Relaxed structures from a DFT study of Na on Al's site in InAl3As4 (P-43m)

They can include metastable forms and reference structures, such as a clean host or a free molecule. Learned potentials proposed many of the starting structures, and made any amorphous part.

A periodic cell (Al17As24In6Na, charge +2), relaxed in HSE06:
48
Lattice="-5.7807 -5.7807 5.7807 -5.7807 5.7807 5.7807 -5.7807 0 -11.5614" pbc="T T T"
As -7.44 1.519 -7.49
Al -8.632 2.977 -5.841
Al -8.743 -2.818 -5.737
In -5.907 -0.044 -5.742
As -10.289 -4.275 -4.456
As -10.038 1.616 -4.262
As -7.392 -1.459 -4.224
As -12.327 -2.865 -3.7
Al -3.016 0.027 -3.015
Al -5.829 -2.872 -2.904
Al -11.623 2.989 -2.925
Al -8.654 0.127 -2.825
Na -10.432 -3.958 -1.687
As -4.349 -1.453 -1.558
As -7.351 -4.233 -1.524
As -9.967 -1.359 -1.516
As -7.272 1.658 -1.541
As -10.109 4.347 -1.533
As -13.051 1.601 -1.438
In -5.87 0.044 -0.097
Al -8.596 -2.644 0.033
In -11.487 0.022 -0.022
Al -8.723 2.923 -0.018
As -10.109 -4.172 1.384
As -7.355 4.327 1.446
As -13.021 -1.457 1.464
As -1.569 -1.469 1.456
As -4.407 1.472 1.48
As -10.087 1.554 1.526
As -7.257 -1.377 1.57
Al -14.457 -0.005 2.8
Al -3.047 -0.041 2.809
Al -5.867 2.929 2.793
Al -5.882 -2.874 2.876
Al -11.464 -2.801 2.933
Al -8.731 0.027 2.93
As -7.359 -4.347 4.147
As -4.363 -1.548 4.284
As -7.374 1.591 4.269
As -9.881 -1.554 4.435
In -5.578 0.307 5.556
In -5.878 5.68 5.597
In -11.601 -0.043 5.688
Al -8.75 2.985 5.754
Al -8.473 -3.167 5.962
As -10.177 1.581 7.194
Al -9.019 0.434 8.954
As -10.026 -1.532 9.917

A periodic cell (Al17As24In6Na, charge +1, net moment 1 μB), relaxed in HSE06:
48
Lattice="-5.7807 -5.7807 5.7807 -5.7807 5.7807 5.7807 -5.7807 0 -11.5614" pbc="T T T"
As -7.453 1.45 -7.239
Al -8.561 -2.847 -5.865
In -5.779 0.034 -5.837
Al -8.741 2.874 -5.775
As -9.727 -4.541 -4.548
As -7.24 -1.503 -4.295
As -10.095 1.49 -4.265
Na -11.408 -2.9 -2.97
Al -8.572 0.075 -2.961
Al -2.896 -0.024 -2.9
Al -11.554 2.912 -2.911
As -13.028 1.487 -1.564
As -7.253 -4.291 -1.516
As -4.273 -1.514 -1.508
As -7.246 1.541 -1.515
As -10.052 4.279 -1.521
As -9.75 -1.296 -1.309
In -11.585 0.004 -0.001
In -5.788 -0.011 -0.016
In -0.095 -0.022 -0.013
Al -8.668 2.897 -0.021
Al -8.572 -2.947 0.059
As -10.04 -4.302 1.48
As -13.033 -1.575 1.46
As -7.264 -1.486 1.535
As -1.546 -1.503 1.534
As -10.042 1.51 1.488
As -4.316 1.491 1.509
As -7.292 4.266 1.499
Al -11.517 -2.908 2.854
Al -5.819 -2.907 2.918
Al -14.338 -0.092 2.915
Al -8.675 0.008 2.886
Al -2.971 -0.023 2.903
Al -11.541 2.885 2.885
Al -5.809 2.88 2.888
As -10.077 -1.494 4.235
As -7.337 -4.275 4.279
As -4.321 -1.543 4.296
As -7.306 1.506 4.287
As -4.312 4.276 4.278
Al -8.765 -2.914 5.751
In -11.549 -0.021 5.787
In -5.801 -0.02 5.793
Al -8.684 2.891 5.793
As -7.515 -1.401 7.187
As -10.105 1.539 7.285
Al -8.762 0.05 8.686

A periodic cell (Al17As24In6Na, charge +4), relaxed in DD-RSH-CAM with forces of up to 0.13 eV/Å left:
48
Lattice="-5.7807 -5.7807 5.7807 -5.7807 5.7807 5.7807 -5.7807 0 -11.5614" pbc="T T T"
As -7.252 1.572 -7.354
Al -8.7 2.954 -5.862
Al -8.728 -2.814 -5.798
In -5.921 -0.13 -5.643
As -10.112 -4.239 -4.305
As -10.092 1.583 -4.289
As -7.423 -1.554 -4.186
As -11.696 -2.654 -3.126
Al -2.953 0.032 -2.953
Al -5.795 -2.883 -2.891
Al -8.728 0.065 -2.92
Al -5.842 2.89 -2.947
Al -11.609 2.996 -2.94
As -4.323 -1.444 -1.55
Na -10.199 -4.3 -1.46
As -7.316 -4.243 -1.527
As -10.109 -1.474 -1.546
As -13.074 1.604 -1.506
As -7.353 1.55 -1.548
As -10.111 4.341 -1.539
In -5.798 0.088 -0.073
Al -8.739 2.923 -0.062
In -11.619 0.038 -0.035
In -0.086 0.033 -0.027
Al -8.577 -2.783 0.075
As -10.103 -4.236 1.449
As -13.074 -1.523 1.408
As -10.12 1.553 1.436
As -1.559 -1.466 1.456
As -7.282 -1.346 1.503
As -4.311 1.601 1.51
As -7.392 4.299 1.458
Al -5.839 -2.792 2.823
Al -14.371 -0.063 2.803
Al -8.757 0.074 2.823
Al -2.883 0.074 2.797
Al -5.895 2.966 2.828
As -7.282 -4.249 4.184
As -4.28 -1.466 4.205
As -10.164 -1.414 4.182
As -7.415 1.567 4.239
Al -9.036 -3.143 5.395
In -5.616 0.278 5.51
Al -8.737 2.988 5.743
In -11.661 -0.007 5.774
As -10.164 1.592 7.184
Al -9.057 0.412 8.945
As -10.115 -1.476 9.996

A periodic cell (Al17As24In6Na, charge +3, net moment 1 μB), relaxed in DD-RSH-CAM with forces of up to 0.11 eV/Å left:
48
Lattice="-5.7807 -5.7807 5.7807 -5.7807 5.7807 5.7807 -5.7807 0 -11.5614" pbc="T T T"
As -7.279 1.57 -7.357
Al -8.737 -2.793 -5.851
Al -8.75 2.914 -5.869
In -5.939 -0.118 -5.664
As -10.164 1.516 -4.37
As -10.096 -4.226 -4.34
As -7.437 -1.544 -4.198
As -11.682 -2.62 -3.161
Al -2.945 0.04 -2.959
Al -8.739 0.119 -2.952
Al -11.578 2.973 -2.976
Al -5.795 -2.866 -2.906
As -10.083 -1.44 -1.563
As -4.315 -1.44 -1.552
As -7.337 1.567 -1.557
As -10.11 4.35 -1.552
Na -10.214 -4.272 -1.484
As -7.308 -4.241 -1.532
As -13.061 1.609 -1.529
In -5.782 0.104 -0.07
Al -8.73 2.941 -0.066
In -11.623 0.036 -0.045
In -0.101 0.034 -0.024
Al -8.568 -2.762 0.063
As -10.096 -4.229 1.433
As -13.096 -1.535 1.384
As -10.119 1.559 1.426
As -1.575 -1.468 1.471
As -7.269 -1.34 1.513
As -4.279 1.624 1.491
As -7.366 4.282 1.48
Al -11.609 -2.87 2.823
Al -5.793 -2.776 2.844
Al -14.37 -0.052 2.786
Al -8.726 0.119 2.842
Al -2.923 0.068 2.829
Al -5.864 2.929 2.866
As -7.277 -4.231 4.174
As -10.141 -1.401 4.171
As -4.345 -1.394 4.266
As -7.326 1.511 4.291
Al -8.921 -3.024 5.457
Al -8.701 2.964 5.707
In -11.649 -0.012 5.776
In -5.988 -0.109 5.875
As -10.151 1.602 7.17
Al -8.983 0.372 8.864
As -10.107 -1.452 9.991

A periodic cell (Al17As24In6Na, charge +1, net moment 3 μB), relaxed in DD-RSH-CAM:
48
Lattice="-5.7807 -5.7807 5.7807 -5.7807 5.7807 5.7807 -5.7807 0 -11.5614" pbc="T T T"
As -7.542 1.276 -7.069
Al -8.597 -2.874 -5.809
In -11.538 0.018 -5.793
In -5.691 -0.02 -5.77
Al -8.754 2.912 -5.723
As -9.851 -4.424 -4.411
As -7.255 -1.5 -4.275
As -10.087 1.497 -4.232
Na -11.634 -2.903 -2.878
Al -2.886 -0.018 -2.89
Al -8.59 0.055 -2.912
Al -11.57 2.905 -2.885
As -7.256 -4.279 -1.509
As -4.268 -1.507 -1.503
As -13.044 1.499 -1.529
As -7.24 1.543 -1.507
As -10.026 4.264 -1.529
As -9.838 -1.375 -1.389
Al -8.592 -2.907 0.031
In -11.556 0.003 -0.011
In -5.787 -0.011 -0.01
In -0.044 0 0.004
Al -8.658 2.891 -0.01
As -10.014 -4.271 1.503
As -13.03 -1.54 1.475
As -7.272 -1.48 1.539
As -1.522 -1.51 1.515
As -10.046 1.52 1.496
As -4.299 1.501 1.509
As -7.286 4.277 1.498
Al -11.53 -2.896 2.862
Al -5.823 -2.895 2.914
Al -2.98 -0.067 2.863
Al -14.367 -0.046 2.904
Al -8.671 0.023 2.887
Al -11.539 2.888 2.898
Al -5.8 2.892 2.88
As -10.072 -1.485 4.23
As -7.315 -4.281 4.283
As -4.308 -1.558 4.303
As -7.296 1.523 4.28
As -4.298 4.271 4.277
Al -8.753 -2.917 5.732
In -11.549 -0.01 5.781
Al -8.68 2.892 5.791
As -7.541 -1.313 7.108
As -10.105 1.548 7.286
Al -8.759 0.069 8.703

A periodic cell (Al17As24In6Na, charge -1, net moment 1 μB), relaxed in DD-RSH-CAM:
48
Lattice="-5.7807 -5.7807 5.7807 -5.7807 5.7807 5.7807 -5.7807 0 -11.5614" pbc="T T T"
As -7.317 -1.492 -10.022
Al -8.734 -0.022 -8.601
As -7.41 1.439 -7.238
Al -8.582 -2.877 -5.823
In -5.831 0.022 -5.818
Al -8.726 2.814 -5.788
As -9.79 -4.454 -4.446
As -7.243 -1.513 -4.26
As -10.105 1.484 -4.251
Na -11.484 -2.922 -2.952
Al -8.61 0.041 -2.902
Al -2.895 -0.008 -2.895
Al -11.568 2.891 -2.893
As -7.255 -4.292 -1.493
As -4.278 -1.507 -1.501
As -13.052 1.475 -1.55
As -7.247 1.546 -1.52
As -10.063 4.287 -1.515
As -9.826 -1.42 -1.414
In -11.544 -0.041 -0.053
Al -8.601 -2.895 0.042
In -5.792 0.003 0.002
In -0.038 -0.004 0.006
Al -8.672 2.904 -0.022
As -13.056 -1.561 1.438
As -10.045 -4.3 1.477
As -10.06 1.506 1.478
As -4.285 1.497 1.508
As -7.285 4.281 1.492
As -7.271 -1.488 1.551
Al -11.541 -2.892 2.831
Al -5.819 -2.897 2.938
Al -14.357 -0.069 2.896
Al -8.674 0.029 2.893
Al -11.547 2.875 2.896
Al -5.783 2.899 2.879
As -10.083 -1.502 4.213
As -7.338 -4.275 4.298
As -4.328 -1.548 4.318
As -7.285 1.537 4.265
As -4.284 4.279 4.272
Al -8.733 -2.84 5.768
In -11.532 -0.012 5.781
In -5.852 -0.02 5.804
Al -8.671 2.899 5.793
As -7.436 -1.445 7.215
As -10.108 1.558 7.293
Al -8.72 0.019 8.612

A periodic cell (Al17As24In6Na, charge -2), relaxed in DD-RSH-CAM:
48
Lattice="-5.7807 -5.7807 5.7807 -5.7807 5.7807 5.7807 -5.7807 0 -11.5614" pbc="T T T"
As -7.295 -1.484 -10.041
Al -8.729 -0.049 -8.599
As -10.088 -1.572 -7.225
As -7.424 1.403 -7.22
Al -8.627 -2.969 -5.772
In -5.83 -0.012 -5.797
Al -8.718 2.812 -5.784
As -9.928 -4.369 -4.331
As -7.28 -1.529 -4.246
As -10.085 1.485 -4.235
Na -11.573 -2.858 -2.888
Al -5.792 -2.89 -2.86
Al -2.893 0.004 -2.89
Al -11.564 2.889 -2.89
Al -8.622 0.03 -2.845
As -7.297 -4.292 -1.502
As -4.277 -1.498 -1.492
As -13.042 1.485 -1.543
As -7.233 1.568 -1.514
As -10.046 4.293 -1.523
As -9.888 -1.416 -1.423
Al -8.626 -2.84 0.021
In -17.289 -0.008 0.015
In -11.515 -0.014 -0.026
In -5.797 0.008 0.009
Al -8.68 2.905 -0.014
As -13.036 -1.567 1.443
As -10.03 -4.298 1.463
As -10.071 1.542 1.517
As -4.269 1.488 1.504
As -7.286 4.288 1.491
As -7.266 -1.49 1.567
Al -11.527 -2.892 2.824
Al -14.398 -0.046 2.816
Al -8.672 0.044 2.891
Al -5.775 2.893 2.86
Al -5.821 -2.893 2.957
As -10.078 -1.493 4.213
As -4.281 4.25 4.247
As -7.316 -4.298 4.319
As -7.275 1.546 4.264
Al -8.72 -2.841 5.762
In -11.546 0.008 5.768
In -5.822 -0.011 5.799
Al -8.665 2.905 5.798
As -7.455 -1.408 7.195
As -10.114 1.567 7.297
Al -8.722 0.029 8.625

A periodic cell (Al17As24In6Na, charge -1, net moment 1 μB), relaxed in DD-RSH-CAM:
48
Lattice="-5.7807 -5.7807 5.7807 -5.7807 5.7807 5.7807 -5.7807 0 -11.5614" pbc="T T T"
As -7.332 -1.487 -10.001
Al -8.749 -0.003 -8.579
As -10.118 -1.532 -7.22
As -7.405 1.455 -7.242
Al -8.569 -2.855 -5.831
In -5.841 0.037 -5.794
Al -8.713 2.825 -5.777
As -9.727 -4.565 -4.545
As -7.267 -1.497 -4.241
As -10.084 1.494 -4.242
Na -11.451 -3.042 -3.055
Al -5.782 -2.894 -2.877
Al -2.914 0.009 -2.881
Al -11.553 2.898 -2.893
Al -8.64 0.033 -2.844
As -7.279 -4.273 -1.482
As -9.909 -1.476 -1.473
As -4.297 -1.491 -1.487
As -13.031 1.489 -1.542
As -7.256 1.564 -1.502
As -10.068 4.302 -1.497
In -11.507 -0.045 -0.057
Al -8.636 -2.842 0.032
In -5.809 0.017 0.02
In -0.084 -0.041 -0.023
Al -8.684 2.912 0.002
As -13.027 -1.56 1.448
As -10.043 -4.279 1.485
As -10.075 1.521 1.497
As -4.3 1.511 1.523
As -7.299 4.296 1.512
As -7.283 -1.48 1.568
Al -11.534 -2.888 2.858
Al -14.335 -0.092 2.919
Al -8.685 0.044 2.905
Al -5.801 2.904 2.892
Al -5.823 -2.881 2.95
As -10.087 -1.482 4.241
As -7.351 -4.256 4.311
As -7.302 1.55 4.289
As -4.286 4.275 4.272
Al -8.736 -2.817 5.799
In -11.554 0.005 5.795
In -5.862 0.003 5.831
Al -8.695 2.913 5.808
As -7.423 -1.443 7.253
As -10.116 1.56 7.312
Al -8.713 0.03 8.632

A periodic cell (Al17As24In6Na), relaxed in DD-RSH-CAM:
48
Lattice="-5.7807 -5.7807 5.7807 -5.7807 5.7807 5.7807 -5.7807 0 -11.5614" pbc="T T T"
As -7.298 -1.48 -10.037
As -10.081 -1.553 -7.239
As -7.517 1.409 -7.16
Al -8.567 -2.89 -5.814
In -5.779 0.032 -5.817
In -11.559 -5.735 -5.738
In -11.591 -0.043 -5.744
Al -8.77 2.9 -5.749
As -9.834 -4.351 -4.385
As -7.239 -1.501 -4.269
As -10.103 1.477 -4.234
Na -11.576 -2.871 -2.886
Al -8.595 0.042 -2.897
Al -2.89 -0.022 -2.891
Al -11.562 2.92 -2.893
As -13.019 1.477 -1.553
As -7.251 -4.29 -1.499
As -4.274 -1.512 -1.497
As -7.245 1.556 -1.523
As -10.043 4.296 -1.528
As -9.807 -1.413 -1.391
Al -8.575 -2.903 0.046
In -11.529 -0.039 -0.039
In -5.806 -0.008 -0.012
Al -8.673 2.899 -0.022
As -10.018 -4.293 1.482
As -13.044 -1.544 1.461
As -10.044 1.509 1.496
As -4.312 1.49 1.502
As -7.29 4.264 1.497
As -7.258 -1.495 1.557
Al -11.532 -2.903 2.832
Al -5.814 -2.899 2.945
Al -14.372 -0.027 2.878
Al -8.677 -0.001 2.89
Al -2.974 -0.034 2.905
Al -11.544 2.882 2.898
Al -5.801 2.882 2.889
As -10.092 -1.5 4.227
As -7.323 -4.293 4.295
As -7.301 1.503 4.284
As -4.325 4.287 4.272
Al -8.77 -2.908 5.732
In -11.542 -0.009 5.795
Al -8.669 2.902 5.799
As -7.543 -1.413 7.168
As -10.101 1.56 7.298
Al -8.753 0.048 8.67

A periodic cell (Al17As24In6Na, net moment 2 μB), relaxed in DD-RSH-CAM:
48
Lattice="-5.7807 -5.7807 5.7807 -5.7807 5.7807 5.7807 -5.7807 0 -11.5614" pbc="T T T"
As -7.307 -1.5 -10.032
As -7.429 1.469 -7.273
As -10.073 -1.588 -7.246
In -5.804 0.025 -5.871
Al -8.62 -2.952 -5.769
In -11.537 -0.022 -5.792
Al -8.733 2.829 -5.784
In -11.535 -5.748 -5.694
As -9.935 -4.294 -4.271
As -7.239 -1.512 -4.304
As -10.089 1.483 -4.241
Al -8.545 0.065 -2.951
Na -11.57 -2.648 -2.869
Al -2.89 -0.03 -2.892
Al -11.567 2.895 -2.889
As -7.261 -4.319 -1.528
As -4.268 -1.528 -1.501
As -13.043 1.485 -1.536
As -7.22 1.553 -1.52
As -10.035 4.276 -1.534
As -9.719 -1.286 -1.295
Al -8.565 -2.959 0.049
In -11.588 -0.018 0.006
In -5.786 -0.021 -0.013
Al -8.674 2.888 -0.027
As -10.035 -4.324 1.465
As -13.054 -1.584 1.464
As -7.263 -1.501 1.543
As -10.049 1.508 1.499
As -4.306 1.462 1.528
As -7.291 4.256 1.496
Al -11.508 -2.901 2.826
Al -14.408 -0.044 2.829
Al -8.672 0.005 2.888
Al -2.943 -0.05 2.944
Al -11.557 2.887 2.892
Al -5.791 2.888 2.888
Al -5.837 -2.905 2.95
As -10.074 -1.506 4.234
As -7.31 -4.323 4.314
As -7.297 1.506 4.281
As -4.324 4.267 4.304
Al -8.775 -2.958 5.736
In -11.551 -0.021 5.782
Al -8.67 2.888 5.809
As -7.615 -1.293 7.082
As -10.122 1.549 7.299
Al -8.796 0.061 8.729

A periodic cell (Al17As24In6Na, charge +2), relaxed in DD-RSH-CAM:
48
Lattice="-5.7807 -5.7807 5.7807 -5.7807 5.7807 5.7807 -5.7807 0 -11.5614" pbc="T T T"
As -7.435 1.526 -7.495
Al -8.633 2.974 -5.842
Al -8.741 -2.82 -5.737
In -5.91 -0.042 -5.743
As -10.288 -4.27 -4.452
As -10.039 1.615 -4.26
As -7.395 -1.46 -4.221
As -12.32 -2.855 -3.7
Al -3.018 0.029 -3.017
Al -5.829 -2.872 -2.905
Al -11.621 2.991 -2.924
Al -8.654 0.129 -2.826
Na -10.428 -3.962 -1.686
As -4.347 -1.453 -1.561
As -7.354 -4.231 -1.526
As -9.968 -1.365 -1.525
As -7.274 1.663 -1.543
As -10.106 4.348 -1.534
As -13.049 1.602 -1.441
In -5.871 0.044 -0.098
Al -8.596 -2.642 0.03
In -11.489 0.018 -0.025
Al -8.724 2.924 -0.018
As -10.109 -4.168 1.382
As -7.356 4.324 1.45
As -13.025 -1.46 1.467
As -1.572 -1.468 1.46
As -4.404 1.475 1.479
As -10.087 1.553 1.526
As -7.258 -1.379 1.572
Al -14.459 -0.002 2.799
Al -3.049 -0.038 2.813
Al -5.867 2.926 2.796
Al -5.881 -2.876 2.878
Al -11.462 -2.799 2.934
Al -8.732 0.027 2.93
As -7.364 -4.345 4.147
As -4.362 -1.552 4.285
As -7.378 1.589 4.272
As -9.876 -1.557 4.436
In -5.594 0.289 5.574
In -5.876 5.68 5.595
In -11.602 -0.045 5.686
Al -8.751 2.986 5.754
Al -8.468 -3.159 5.966
As -10.176 1.582 7.192
Al -9.012 0.431 8.946
As -10.02 -1.535 9.912

A periodic cell (Al17As24In6Na, charge +1, net moment 1 μB), relaxed in DD-RSH-CAM:
48
Lattice="-5.7807 -5.7807 5.7807 -5.7807 5.7807 5.7807 -5.7807 0 -11.5614" pbc="T T T"
As -7.456 1.453 -7.242
Al -8.561 -2.847 -5.864
In -5.777 0.038 -5.84
Al -8.742 2.877 -5.774
As -9.725 -4.534 -4.542
As -7.24 -1.501 -4.296
As -10.093 1.49 -4.265
Na -11.407 -2.903 -2.969
Al -8.573 0.073 -2.959
Al -2.896 -0.025 -2.899
Al -11.553 2.912 -2.912
As -13.027 1.488 -1.565
As -7.254 -4.291 -1.517
As -4.273 -1.516 -1.508
As -7.247 1.543 -1.517
As -10.051 4.278 -1.523
As -9.751 -1.304 -1.316
In -11.585 -0.001 -0.006
In -5.79 -0.011 -0.016
In -0.094 -0.015 -0.006
Al -8.669 2.896 -0.022
Al -8.573 -2.946 0.057
As -10.038 -4.302 1.48
As -13.033 -1.576 1.461
As -7.266 -1.487 1.537
As -1.546 -1.503 1.535
As -10.042 1.51 1.488
As -4.316 1.492 1.509
As -7.293 4.266 1.499
Al -11.516 -2.908 2.853
Al -5.819 -2.907 2.919
Al -14.338 -0.092 2.915
Al -8.674 0.008 2.887
Al -2.972 -0.024 2.901
Al -11.543 2.886 2.884
Al -5.809 2.88 2.888
As -10.075 -1.495 4.234
As -7.338 -4.274 4.279
As -4.32 -1.543 4.297
As -7.306 1.506 4.288
As -4.312 4.277 4.278
Al -8.764 -2.913 5.752
In -11.548 -0.021 5.786
In -5.802 -0.024 5.797
Al -8.684 2.891 5.793
As -7.514 -1.408 7.196
As -10.105 1.541 7.287
Al -8.762 0.05 8.686

A periodic cell (Al17As24In6Na, charge +2, net moment 2 μB), relaxed in DD-RSH-CAM:
48
Lattice="-5.7807 -5.7807 5.7807 -5.7807 5.7807 5.7807 -5.7807 0 -11.5614" pbc="T T T"
As -7.566 1.247 -7.036
Al -8.587 -2.854 -5.825
In -11.526 0.018 -5.799
In -5.665 -0.011 -5.781
Al -8.767 2.915 -5.716
As -9.814 -4.443 -4.43
As -7.246 -1.487 -4.294
As -10.098 1.492 -4.232
Na -11.665 -2.87 -2.86
Al -2.882 -0.031 -2.887
Al -8.566 0.076 -2.939
Al -11.573 2.908 -2.885
As -7.247 -4.284 -1.51
As -4.267 -1.519 -1.508
As -13.047 1.495 -1.532
As -7.225 1.534 -1.499
As -10.028 4.26 -1.531
As -9.77 -1.317 -1.327
In -11.59 0.003 -0.008
In -5.765 -0.014 -0.01
In -0.07 0.011 0.017
Al -8.653 2.887 -0.02
Al -8.565 -2.938 0.053
As -10.011 -4.279 1.509
As -13.034 -1.547 1.473
As -7.26 -1.467 1.531
As -1.522 -1.508 1.522
As -10.041 1.51 1.482
As -4.291 1.505 1.516
As -7.285 4.269 1.496
Al -11.526 -2.899 2.86
Al -5.834 -2.904 2.91
Al -14.352 -0.061 2.921
Al -2.992 -0.079 2.868
Al -8.674 0.012 2.885
Al -11.54 2.885 2.888
Al -5.802 2.891 2.887
As -10.085 -1.482 4.225
As -7.319 -4.284 4.283
As -4.327 -1.567 4.301
As -7.304 1.513 4.285
As -4.301 4.285 4.287
Al -8.77 -2.921 5.714
In -11.55 -0.021 5.782
Al -8.68 2.892 5.796
As -7.581 -1.271 7.065
As -10.119 1.55 7.276
Al -8.78 0.086 8.705
